According to HSE06, defect chalcopyrite ZnAl2Te4 has a calculated E_g (direct) of 2.53 eV and a calculated band gap in the presence of spin-orbit coupling of 2.23 eV.
At the HSE06 level, CuSbTe2 [Pnma] shows a calculated E_g (direct) of 1.05 eV and a calculated band gap in the presence of spin-orbit coupling of 0.63 eV.
According to HSE06, white P [P-1] has a calculated E_g (direct) of 3.80 eV. When it is measured, the band gap is 1.9 eV (fibrous red phosphorus).
At the r2SCAN level, LiBeP [P4/nmm] shows a calculated E_g (direct) of 1.97 eV.